Calculated properties

crystal  space group  system  theory  result
LaCo2BP  I4mm, No. 107  neutral B-on-P antisite defect, 25 atoms per supercell  SCAN  density of states within about 0.4 eV of the Fermi level 0.548 states/eV per atom
Au3Ge2  P-1  (010) surface, 5.3 Å film  DFT (PBEsol)  density of states within about 0.2 eV of the Fermi level 0.404 states/eV per atom